Simulation summary

O5SeTi6 (space group P-62m)
functional: MACE-MPA-0 (machine-learned potential)
Voigt–Reuss–Hill shear modulus: 45.62 GPa
polycrystalline Young's modulus (Hill): 126.6 GPa
maximum zone-centre phonon frequency ω_max of the modelled cell: 375.9 cm⁻¹
alloy formation enthalpy from the P-6m2 parent compounds TiO and TiSe: 166.8 meV/atom
VRH Poisson's ratio: 0.388
aggregate compressional wave velocity VP: 6.607 km/s

CdK2STe2Zn (space group Cm)
functional: r2SCAN+D4
remark: doubtful: it includes the strain energy of another functional's geometry
alloy formation enthalpy from the C2/m parent compounds K2Cd2STe2 and K2Zn2STe2: 7.205 meV/atom

CaO6Sc2Zr (space group R3), +3.6% shear strain between [11-20] and [0001]
functional: DFT-HSE06
computed lowest direct band-gap energy E_dir: 6.173 eV

WMo2Cr (space group F-43m)
functional: MACE-MPA-0 (machine-learned potential)
aggregate compressional wave velocity VP: 6.356 km/s
transverse wave speed cT in a polycrystalline solid: 3.141 km/s
Debye temperature from elastic constants: 427.5 K

CaAu2Te2 (space group P-3m1), on the lattice of SrAu2Te2
functional: r2SCAN+D3(BJ)
avg. NN distance rNN: 2.820 angstrom
average nearest-neighbor distance at the 12-coordinate Ca site: 3.333 angstrom

VMn3In2C2 (space group P3m1)
functional: DFT-PBEsol
remark: without LO-TO splitting
highest phonon wavenumber at q = 0 (without LO–TO splitting): 687 cm⁻¹

ordered LaCo2Sb1.5As0.5 (space group Amm2)
functional: DFT-PBEsol
mean density of states in a window of roughly ±0.2 eV centred on EF: 0.619 states/eV per atom
spin polarization near EF: -30.83 %
largest single-site spin moment (m_max): 0.809 Bohr magnetons

ordered Zr2CS0.5Se0.5 (space group P-6m2)
functional: DFT (LDA)
volume: 15.3 Å³ per atom

Pd3Pt (space group Cmmm)
functional: DFT-PBEsol
mean density of states in a window of roughly ±0.2 eV centred on EF: 2.004 states/eV per atom
average band velocity magnitude at EF: 2.728 10⁵ m/s
direction-averaged Drude plasma frequency: 7.138 eV
directionally averaged resistivity–mean free path product: 4.449 10⁻¹⁶ Ω m²
total energy with respect to the Pm-3m structure: -1.07 meV/atom

Al2Ga2N3P (space group Cm)
functional: HISS
me*: 0.27 m_e

KLiSe (space group P4/nmm), at 3 GPa
functional: PBEsol+D3(BJ)
computed band gap Eg: 3.21 eV

ordered CaZn0.25Hg0.75As (space group P1)
functional: DFT-r2SCAN
volume: 25.0 Å³ per atom

Pb3SeSn2Te4 (space group R-3m)
functional: PBEsol0
computed band gap Eg: 1.00 eV

GeMgV (space group P4/nmm)
functional: DFT-PBEsol
remark: without LO-TO splitting
highest phonon wavenumber at q = 0 (without LO–TO splitting): 298 cm⁻¹

SnGeSTe (space group R3m), +2.4% biaxial strain in the (0001) plane
functional: DFT-PBEsol
computed lowest direct band-gap energy E_dir: 0.169 eV

Al2GaN3 (space group Immm), +0.75% biaxial strain in the (010) plane
functional: DFT-r2SCAN
longest Ga bond length in the first coordination shell: 2.104 angstrom
εzz (z normal to the (010) plane): -0.633 %